First-principles data

With HSE, we obtain for Mn on the Al site in aluminum nitride (charge -1, spin 5/2, about C3v symmetry, nucleus: N with 3 Al at 1.84 to 1.85 Å and 1 Mn at 2.08 Å, 2.08 Å from the atom with the most spin) a principal component of A(¹⁴N) with the smallest absolute value of 0.85 MHz, a ¹⁴N HFC principal value A$_{ii}$ (second largest in magnitude) of 0.85 MHz, a ¹⁴N hyperfine A-tensor eigenvalue with the largest absolute value of 1.55 MHz and a core polarisation term of the ¹⁴N isotropic HFCC of -0.34 MHz.